First-principles data

crystal; space group; functional; result
Ba3Si4As6; P21/m; r2SCAN+rVV10; average electron effective mass 0.40 m₀
Sr2ScUS6; P21/c; DFT-r2SCAN; "nearest-neighbour Sc–S distance 2.56 Å; nearest-neighbour U–S distance 2.60 Å; nearest-neighbour Sr–S distance 2.99 Å"
Na3Mn2ZrSe6; C2/m, #12; DFT-r2SCAN; "plasma frequency 1.10 eV; r.m.s. Fermi speed 2.09 ×10⁵ m/s; electrical resistivity times electron MFP 90.0 ×10⁻¹⁶ Ω m²; ħω_p,min 0.65 eV; max. plasma freq. 1.49 eV; product of resistivity and electron mean free path along the most favourable axis 53.5 ×10⁻¹⁶ Ω m²"
Nd2Co2SiC; Immm, #71; DFT-r2SCAN; bulk modulus B 108 GPa
YIrGe; Pnma, #62; DFT-r2SCAN; formation enthalpy -1.0 eV/atom
UAl; Pmma, #51; DFT-r2SCAN; "nearest-neighbour U–U distance 2.64 Å; nearest-neighbour Al–Al distance 2.69 Å"
NaCd2AlS4; I-42m, #121; r2SCAN shifted to the HSE06 gap; "direct-transition absorption onset at α = 1 × 10⁴ cm⁻¹ 3.23 eV; theoretical offset of the absorption onset above the band gap 0.16 eV; direct-transition absorption onset at α = 10 × 10⁴ cm⁻¹ 4.17 eV; direct-transition absorption coefficient α(589 nm) 0.00 per μm; limiting efficiency of a 0.5-micrometre-thick solar cell based on the direct absorption spectrum 2.7 %"
K3H2I3; C2/m, #12; r2SCAN+rVV10 shifted to the HSE06 gap; "static index of refraction (electronic only) 1.67; ε_∞ 2.78; real refractive index (589 nm) 1.70; Δn (long-wavelength limit) 0.028; birefringence at 589 nm 0.030; Abbe number V_d 27"